DFT results

crystal & theory & energy of adsorption of oxygen at 1/4 ML surface coverage [eV] & differential O adsorption energy from 1/4 to 1/2 ML [eV] & oxygen adsorption energy for the coverage step from 1/2 to 1 ML [eV] & work function change at 1/4 ML [eV] \\
\hline
oxygen on Sc(0001) & HSE06 (VASP) & -6.74 & -6.68 & -6.60 & -0.26 \\